Simulation summary

(100)-oriented orthorhombic perovskite LaScO3 surface, against: SiC
functional: DFT (r2SCAN)
semilocal ionisation energy: 6.19 eV
semilocal electron affinity: 1.69 eV

(10-14)-oriented Y2CSe surface [R-3m]
functional: r2SCAN+rVV10
ionization energy: 3.80 eV